Task: estimate the HSEsol result for Al2AsSb (space group Pmm2).
Answer: computed band gap 1.5 eV